Simulation summary

With PBEsol ΔSCF on r2SCAN+rVV10 geometries, we obtain for a surface Mo atom (bonded to 2 O and 10 Mo, and to O of the adsorbate; 1.1 Å below the adsorbate-free surface's top heavy atom) beside intact adsorbed MeCHO on (110) surface of molybdenum with a 2×1 superstructure of oxygen in threefold hollows at half-monolayer coverage (0.89 nm⁻² coverage) a BE(Mo 3d5/2) relative to the Fermi edge with single-line experimental calibration of 228.36 eV and an E_B(Mo 3d5/2) − E_B(substrate Mo 3d5/2) of 0.46 eV.